Computed values

## Sc8AlInBi2N4 [Imm2, #44], +2% biaxial strain in the (001) plane
DFT-PBEsol results
electronic DOS in a window of about ±0.4 eV centered on the Fermi energy: 0.495 states/eV per atom
strain energy per atom: 8.504 meV per atom
mean in-plane stress (negative in compression): 4.003 GPa

## Hf4Fe3Pt [P4/mmm]
DFT (LDA) results
electronic DOS in a window of about ±0.2 eV centered on the Fermi energy: 0.560 states/eV per atom

## Ag2ZnSnSTe3 [Cm, #8]
DFT-PBEsol results
bulk elastic modulus: 50 GPa

## TiN [P-6m2]
MS2 results
magnetic moment per atom: 0.35 μB per atom

## AgInSe2 (AISe) [R3m, #160], Pm order with 50% unlike pairs
OFR2 results
electronic DOS in a window of about ±0.4 eV centered on the Fermi energy: 0.165 states/eV per atom

## L12 VRh3
DFT (LDA) results
electronic DOS in a window of about ±0.2 eV centered on the Fermi energy: 0.610 states/eV per atom
mean Fermi speed: 4.805 10⁵ m/s

## AgCuCoSn [Pmmm, #47]
SG4 results
mean atomic volume: 14.5 A^3/atom

## TiCo5 [F-43m], on the lattice of HfCo5
mBEEF results
remark: doubtful
magnetic moment per atom: 1.19 μB per atom